At the r2SCAN+rVV10 level, C16H14MnN8 (P21/c, #14) shows an elastic tensor component C44 of 1.4 GPa, an elastic tensor component C55 of 3.7 GPa, an elastic tensor component C66 of 4.9 GPa, an elastic tensor component C15 of 2.6 GPa, an elastic tensor component C25 of 2.1 GPa and an elastic tensor component C35 of -2.2 GPa.